## CsKNa<sub>2</sub>Se<sub>2</sub> (P4mm)
optB88-vdW results
m<sub>e</sub>*: 0.25 m_e

## GaTeSiAs (P3m1)
vdW-DF-C09 results
m<sub>e</sub>*: 0.10 m_e

## SrAlGaS<sub>4</sub> (I222)
r²SCAN results
remark: doubtful
m<sub>e</sub>*: 0.54 m_e

## SrZn<sub>2</sub>F<sub>6</sub> (C2/m)
N12 results
m<sub>e</sub>*: 0.59 m_e